LDA run on Fe7NiB4 (space group Amm2) (remark: doubtful: it includes the strain energy of another functional's geometry) finished: energy of mixing from Ni2B and Fe2B in the I4/mcm structure = 18.21 meV/atom